TaNb2Ga [P4/mmm] was studied in r2SCAN, where its electron-phonon resistivity at 300 K equals 21.6 μΩ-cm. h-TiAl2 was studied in r2SCAN, where its electron-phonon resistivity at 300 K equals 16.1 μΩ-cm.